{"formula": "Rh4PtSi2", "sg": "R-3m", "xc": "HSE06", "elastic modulus C33 [GPa]": 228.3, "elastic modulus C44 [GPa]": 106.7, "Poisson's ratio (Hill)": 0.406, "longitudinal acoustic velocity (polycrystalline average) [km/s]": 5.055, "transverse acoustic velocity vT in polycrystalline form [km/s]": 2.010, "Debye temperature (elastic) [K]": 280.6}
{"formula": "NiGaF6", "sg": "R-3", "case": "spin-unpolarized", "xc": "PBEsol", "density of electronic states g(E) within roughly 0.4 eV on either side of the Fermi level [states/eV per atom]": 0.602, "relative energy E_rel (FM-initialized state taken as zero) [meV per Ni atom]": 211.5}